DFT results

Compound	Space group	Case	Method	Remark	Isotropic average of the dilute-limit defect resistivity per at.% [μΩ cm per at.%]
TiSi2	Fddd	P on Si's site, with a the shortest axis and c the longest	LAK + defect scattering theory	not checked against measurements	1.65